Task: estimate the r2SCAN result for the tetragonal LaTiN₂(102) surface (#129).
Answer: surface energy 1.2 J/m²

Q: What does r2SCAN give for the monoclinic IrSiAsP(100) surface (#14)?
A: The surface energy is 1.3 J/m².

Q: What does r2SCAN give for the orthorhombic Li₂ThTe₃(101) surface (#70)?
A: The surface energy is 0.4 J/m².

Q: What does r2SCAN give for the rhombohedral La₃AsSe₃(134̄1) surface (#161)?
A: The surface energy is 0.8 J/m².

Task: estimate the r2SCAN+rVV10 result for the cubic Au₃TaSe₄(111) surface (#215) (remark: may be polar).
Answer: surface energy 0.6 J/m²

Task: estimate the r2SCAN result for the tetragonal SrZrN₂(201) surface (#129).
Answer: surface energy 1.2 J/m²

Task: estimate the r2SCAN result for the monoclinic LuThSi₂(221̄) surface (#15).
Answer: surface energy 1.1 J/m²

Task: estimate the r2SCAN result for the (001) surface plane of tetragonal hafnium zirconate (HfZrO₄) (#119).
Answer: surface energy 1.4 J/m²